{"compound": "C10H12CuN2O8S2", "space_group": "P21/c", "method": "r2SCAN+rVV10 shifted to the HSE06 gap", "refractive index at 589 nm in a direction 3° from the a axis": 1.61, "refractive index along the b axis at 589 nm": 1.67, "principal refractive index at 589 nm (axis nearly normal to the ab plane)": 1.78}